Computed values

When Ba2H2Br3Cl (Pm, #6) is calculated with r2SCAN meta-GGA, the mean distance from Br to its nearest neighbour is 3.138 Å and the mean distance from Cl to its nearest neighbour is 2.844 Å.
When K4Pd2H6BrCl (Imm2, #44) is calculated with HSE06 hybrid DFT, the mean distance from Br to its nearest neighbour is 2.600 Å.